Computed values

PBEsol run on BiCa₂F in P2₁/c, (001) face, 3.4 Å thick layer finished: ionisation energy = 3.7 eV
r2SCAN+D3(BJ)-ATM run on cubic pyrochlore calcium pyroniobate, Sn incorporated on the Nb sublattice (Sn(Nb)), 1 in every 8 substituted (remark: doubtful: it includes the strain energy of another functional's geometry) finished: substitutional energy = 5.0 eV
r2SCAN run on HfSrB₂C₂ in P-3m1, (11-20) face, 5.9 Å thick layer finished: electronic density of states near the Fermi level (within about 0.2 eV) = 0.341 states/eV per atom
PBEsol run on GaTi₃C in Cmmm, neutral interstitial Ti (Tiᵢ), 30 atoms per supercell, pure elements as reference finished: formation enthalpy = 2.1 eV
LDA run on AgDyTe₂ in P-42₁m, (100) face, 3.5 Å thick layer finished: electron affinity (EA) = 4.6 eV
PET-MAD-S 1.6 (machine-learned potential) run on Ru₂TiSi in Fm-3m, (110) face, 18.9 Å thick layer finished: surface energy = 2.7 J/m²
r2SCAN run on Mg₃SSe₂ in Cc, (010) face, 18.6 Å thick layer finished: surface energy = 0.6 J/m²
r2SCAN+D3(BJ) run on Mo3VTe2Se6 in Pm finished: density = 6.913 g/cc, mean nearest-neighbour distance = 2.541 Å, a = 5.845 Å, lattice parameter b = 3.368 Å, lattice parameter c = 13.03 Å, β (conventional cell) = 90.04 degrees
r2SCAN run on Zn₄YCa in Immm, (100) face, 8.8 Å thick layer finished: electronic density of states near the Fermi level (within about 0.2 eV) = 0.799 states/eV per atom
PBEsol run on Mo₃TaTi₂ in P3m1 finished: lowest optical-branch frequency at the BZ center (negative for an imaginary mode) = 136.8 cm⁻¹
r2SCAN+D3(BJ)-ATM run on MgBa₂O₃ in C2/c, As incorporated on the O sublattice (As(O)) (site 1 of 4), 1 in every 12 substituted finished: substitutional energy = 6.0 eV
LDA run on Al₂InAs₃ in P1, neutral Al antisite on the In site (Al(In)) (site 2 of 2), 24 atoms per supercell, pure elements as reference (remark: doubtful: it includes the strain energy of another functional's geometry) finished: formation enthalpy = -0.5 eV
PBEsol run on Al₅Cu₂CoRu in Imm2, (010) face, 12.3 Å thick layer finished: mean nearest-neighbour distance = 2.432 Å, height difference between the highest and lowest nuclei in the film = 10.74 Å, minimum atomic pair distance r_min = 2.381 Å
LDA run on PtCs₂F₄Cl₂ in I4/mmm, (100) face, 7.0 Å thick layer finished: calculated minimum direct band gap = 2.128 eV
HSE06 run on Zn₃Hg₃Se₂S₂Te₂ in Cm finished: density = 6.542 g/cc, mean nearest-neighbour distance = 2.495 Å, a = 15.64 Å, lattice parameter b = 4.252 Å, lattice parameter c = 10.10 Å, β (conventional cell) = 105.6 degrees
vdW-DF2 run on HgZn3Se3Te in P3m1, S substituting for Te, 1 in 4 (remark: doubtful: it includes the strain energy of another functional's geometry) finished: substitutional energy = -0.8 eV
r2SCAN run on EuZnAl3 in F222 finished: polycrystalline longitudinal elastic wave velocity vl = 5.015 km s⁻¹, transverse elastic wave velocity in the polycrystal = 3.041 km s⁻¹, Debye temperature ΘD from the average sound velocity = 366.4 K
PET-OMat-S (machine-learned potential) run on Nb2MoSi2 in P4/mbm finished: modulus of rigidity (Hill average) = 111.6 GPa, E_VRH = 282.3 GPa, second-order elastic constant C11 = 343.4 GPa, second-order elastic constant C12 = 146.6 GPa, second-order elastic constant C13 = 134.9 GPa, second-order elastic constant C33 = 288.8 GPa
rev-vdW-DF2 run on Pd9Cu2Bi in P4/mmm, neutral Bi-on-Cu antisite, 24-atom cell finished: electronic density of states near the Fermi level (within about 0.4 eV) = 0.797 states/eV per atom
PBEsol run on NiFe₂ in Cmcm finished: electronic density of states near the Fermi level (within about 0.2 eV) = 0.897 states/eV per atom, spin polarization near the Fermi level = -14.27 %, largest single-site spin moment (m_max) = 2.439 μB
BEEF-vdW run on MoTiS₄ in Cm finished: heat of formation = -1.0 eV per atom
mBEEF run on D019 WIr3 in P63/mmc, Y substituting for W, 16.7% Y finished: electronic density of states near the Fermi level (within about 0.4 eV) = 0.458 states/eV per atom
r2SCAN run on ZnCa₃ in Cmcm, Hf incorporated on the Ca sublattice (Hf(Ca)) (6-fold site), 1 in every 18 substituted (remark: doubtful) finished: substitutional energy = 1.5 eV
PBEsol run on HgSb2SeSCl2 in Cm finished: modulus of rigidity (Hill average) = 8.46 GPa, E_VRH = 22.10 GPa, maximum zone-centre phonon frequency ω_max of the modelled cell = 286.4 cm⁻¹, Poisson's ratio (Voigt–Reuss–Hill average) = 0.306, polycrystalline longitudinal elastic wave velocity vl = 2.339 km s⁻¹, transverse elastic wave velocity in the polycrystal = 1.237 km s⁻¹
PBEsol run on Ni₂Ta₃ in I4/mmm finished: heat of formation = -0.2 eV per atom
PBEsol run on Hf2AlC MAX phase in P63/mmc, (11-20) surface, 8.1 Å film finished: WF = 3.2 eV
HISS run on Ag₂CaSiSe₄ in I222, (100) face, 10.6 Å thick layer (remark: doubtful: the cells may differ in a second way, such as a distortion that only some of them made, so their differences needn't come from the stated change) finished: calculated band gap Eg = 1.9 eV
PBEsol run on Ga₃FeMg₂ in Cmcm finished: heat of formation = -0.2 eV per atom
DD-r2SCANH run on MnCaSrO₄ in I4mm, neutral Mn antisite on the Sr site (Mn(Sr)), periodic cell with 28 atoms finished: calculated maximum bandgap in the neighbourhood of the Fermi energy = 1.998 eV, calculated HOMO-LUMO gap = 1.998 eV, net spin magnetisation per cell = 5 μB, largest single-site spin moment (m_max) = 4.322 μB
HSE06 run on Ga₂Zn₂Mn₃ in C2/m finished: electronic density of states near the Fermi level (within about 0.2 eV) = 0.259 states/eV per atom, spin polarization near the Fermi level = -36.56 %, largest single-site spin moment (m_max) = 3.792 μB
SOGGA11 run on ZnSc₃O in P6₃/m, C incorporated on the O sublattice (C(O)), 1 in every 6 substituted finished: electronic density of states near the Fermi level (within about 0.4 eV) = 0.799 states/eV per atom
r2SCAN run on CuAg₆ in R-3, neutral Ne in an interstitial position (Neᵢ), periodic cell with 28 atoms finished: electronic density of states near the Fermi level (within about 0.4 eV) = 0.250 states/eV per atom